Simulation summary

Ge replacing Ga, plus added H, near the interface of an amorphous SiO$_{2}$ layer on amorphous InGaZnO$_{4}$, distance from interface 1 into the amorphous InGaZnO$_{4}$: 2.5 Å; r2SCAN (remark: one site in one model; shallow levels aren't counted); lowest-formation-energy charge state across the whole amorphous InGaZnO$_{4}$ band gap: 2 e